First-principles data

## CoY6I10 (No. 2), neutral Y on the I site (Y_I) (site 3 of 5), periodic cell with 34 atoms
r2SCAN+rVV10 results
net spin magnetic moment per cell: 0.000 Bohr magnetons
maximum local spin moment: 0.357 Bohr magnetons

## Au4CuGa2 (Pbam), (010) surface, 12.0 Å film
PBEsol results
workfunction: 4.81 eV

## (11-20) CuNiLa2Ge2 surface (No. 187), slab thickness = 8.3 Å
HSE06 results
remark: doubtful: it includes the strain energy of another functional's geometry
E_surf: 1.31 J m⁻²

## Al6PtSr (No. 123), neutral interstitial H atom (H_i), periodic cell with 32 atoms
r²SCAN results
maximum host-atom displacement Δr_max: 0.128 Å